Simulation summary

Within PET-MAD, the NdMgNi2(001) surface (Pmma, no. 51) is found to have a machine learning force field (MLFF) energy of nondissociative N2 adsorption at MLFF-relaxed geometries of -1.26 eV.